1. Fe2ZrO4 (space group Fd-3m), on the lattice of Fe2TiO4: GGA-PBE mean nearest-neighbour distance 1.980 angstrom, mean bond length between the Zr site and its 4 nearest neighbours 1.941 angstrom
2. NiCoFe2 (space group R3m): r²SCAN (remark: doubtful: it includes the strain energy of another functional's geometry) formation energy 0.0 eV atom⁻¹